Simulation summary

[r²SCAN] ScNb4Ru5 (P4/mmm): product of resistivity and electron mean free path along the least favourable axis = 25.3 ×10⁻¹⁶ Ω m², current spin polarization = -2 %
[r²SCAN] Sc3CoSn (P6_3/mmc): product of resistivity and electron mean free path along the least favourable axis = 63.1 ×10⁻¹⁶ Ω m²
[r²SCAN] Ta4Nb2W3 (P-3m1): product of resistivity and electron mean free path along the least favourable axis = 7.71 ×10⁻¹⁶ Ω m²
[r²SCAN] Sr2PtZn4Ga3 (P-4m2): product of resistivity and electron mean free path along the least favourable axis = 33.1 ×10⁻¹⁶ Ω m²
[r²SCAN] V2Ni6Pt (C2/m): product of resistivity and electron mean free path along the least favourable axis = 20.0 ×10⁻¹⁶ Ω m²
[r²SCAN] UAu2Sn (I4/mmm): product of resistivity and electron mean free path along the least favourable axis = 29.0 ×10⁻¹⁶ Ω m²
[r²SCAN] MnPd3Zn (Cmcm): product of resistivity and electron mean free path along the least favourable axis = 19.4 ×10⁻¹⁶ Ω m²
[r²SCAN] Ba2Pd3CuSb4 (P-4m2): product of resistivity and electron mean free path along the least favourable axis = 33.8 ×10⁻¹⁶ Ω m²
[r²SCAN] Zr3Ni2Pt2As4 (Pm): product of resistivity and electron mean free path along the least favourable axis = 123 ×10⁻¹⁶ Ω m²
[r²SCAN] Nb2VIn (P4/mmm): product of resistivity and electron mean free path along the least favourable axis = 31.2 ×10⁻¹⁶ Ω m²
[r²SCAN] ordered Hf0.75Zr0.25 (P6_3/mmc): product of resistivity and electron mean free path along the least favourable axis = 16.6 ×10⁻¹⁶ Ω m²
[r²SCAN] Ba2AgGa (P2_1/m): product of resistivity and electron mean free path along the least favourable axis = 190 ×10⁻¹⁶ Ω m²